moly disilicide in I4/mmm, No. 139, V_Mo–V_Si complex; RPBE + transition-state theory with r²SCAN vibrations (remark: the same calculation in r2SCAN missed its lab check on diffusion in compounds; a lower path may exist; uses lower magnetic states in which it wasn't relaxed; an unusually large prefactor, for which the harmonic approximation is untested); lg D of the defect itself, ⊥ c, 300 °C, D in cm² s⁻¹: -31.7